Compound  System  Theory  Remark  Core-level C 1s binding-energy shift (relative to C bonded to 2 H, N and C in gaseous SiMe3(NEt2)) [eV]
amorphous SiO2 with 4.1 OH per nm²  C atom (in C7H20NSi, which has no bond to the surface; bonded to 2 H, N and C; one of 2 alike) of reacted SiMe3(NEt2) (turned into C7H20NSi (with H from the slab, with no bond to the surface)), coverage 0.69 per nm²  HSE06 ΔSCF on r²SCAN+rVV10 geometries  not checked against measurements; one small patch, and a learned potential made the glass; the surface is metastable, as it has a lower form; other products may be lower  0.97